bare Ru(0001), surface Ru atom (bonded to H and 9 Ru, and to Se of the adsorbate; 0.1 Å above the adsorbate-free surface's top heavy atom; one of 2 alike) beside reacted H2Se (split into Se (on Ru) and 2 × H (on Ru)), coverage 0.99 per nm² | r2SCAN ΔSCF on r2SCAN+rVV10 geometries (remark: its lab check passed, but had no case like this; other products may be lower) | Ru 3d5/2 core-electron binding energy (CEBE) from EF on a scale anchored to one measured line 279.76 eV | ΔBE(Ru 3d5/2) vs. the substrate peak -0.23 eV | Ru 3d5/2 CLS in the initial-state approximation, relative to the substrate peak -0.20 eV | relaxation contribution to the Ru 3d5/2 chemical shift with respect to the substrate peak -0.03 eV
a-InGaZnO₄, O atom (bonded to 2 In and 2 Ga; 2.75 Å from the defect) at an O vacancy holding two H (charge +2; as one H on metal and a hydroxyl; the missing O was bonded to 3 In and 1 Zn; nearest metals In at 2.0 Å, In at 2.3 Å, In at 2.4 Å, Zn at 2.4 Å and Zn at 3.0 Å) | HSE06 on r2SCAN geometries (remark: such values missed their lab check; a learned potential made the glass) | ¹⁷O quadrupolar coupling constant C_Q 1.93 MHz